First-principles data

| compound | space group | system | method | result |
|---|---|---|---|---|
| CuInSnS4(121) slab | Imma | - | r²SCAN+rVV10 | γ_surf 0.63 J/m^2 |
| BaPb15Se16 | Im-3m | - | r²SCAN+rVV10 | volume per atom 29.4 A^3/atom |
| Mg7Pt2Au2 | Imm2 | - | r2SCAN | shear modulus μ 30 GPa; elastic modulus (E) 80 GPa |
| Ba2CrMoO6 | Fm-3m | - | r2SCAN | density 6.75 g/cm^3; energy above the convex hull of competing phases 12 meV per atom; cohesive energy (E_coh) 5.76 eV per atom; N(E_F) 0.23 per eV per atom |
| Zn4BeS5 | I-4m2 | - | HSE06 | calculated minimum vertical gap between the valence and conduction bands 3.67 eV; density 3.81 g/cm^3; energy above the convex hull of competing phases 27 meV per atom |
| Mg2Si5N8 | Cc | start: r²SCAN | GW (G0W0 from r²SCAN) | calculated energy gap 5.43 eV |
| Pb2BrCl3 | C2/m | Tl on Pb's site | the study of a defect (r²SCAN+rVV10, against HSE06's band edges) | ΔH_f of the defect at E_F = E_VBM + E_g/2 in its most favorable growth limit 0.50 eV |
| FeCo10B3 | Fm-3m | hydrogen interstitial defect (H_i) | r2SCAN | binding energy of an extra hydrogen atom to the host lattice -0.17 eV; ΔV_rel(H_i) 0.7 Å3 |
| Cs4ZrTe4 | C2/c | - | r2SCAN | density 3.99 g/cm^3; energy above the convex hull of competing phases -44 meV per atom; cohesive energy (E_coh) 3.26 eV per atom |
| NaBa3PdO6 | R-3c | - | r2SCAN | maximum on-site magnetic moment 0.27 μ_B; J_s 0.07 T; absolute spin polarisation at the Fermi level 98 %; lowest energy among non-FM spin configurations, referenced to FM 18 meV per magnetic atom |
| Hf3Cu4Si2 | P-62m | (20-21) surface | PBEsol | WF 4.20 eV |
| L12 Cu3Au(221) slab | Pm-3m | - | r2SCAN | WF 4.69 eV |